formula, symmetry, theory, atomic volume [Å³ per atom]
Ag3Cu5, No. 8, HISS, 14.4
RbIrS2, No. 194, PET-OMat-S (machine-learned potential), 21.5